With r2SCAN+U and HSE06, we obtain for BaAg₂MnV₂O₈ (space group P3̄, no. 147) a frequency of the strongest IR mode of 754 cm-1, an IIR of the strongest band of 5349 km/mol, a total integrated IR intensity of 9868 km/mol and an ωLO,max of 937 cm-1. With r²SCAN, we obtain for SrAg2SiS4 (space group I222) a frequency of the strongest IR mode of 505 cm-1, an IIR of the strongest band of 616 km/mol, a total integrated IR intensity of 2623 km/mol and an ωLO,max of 537 cm-1.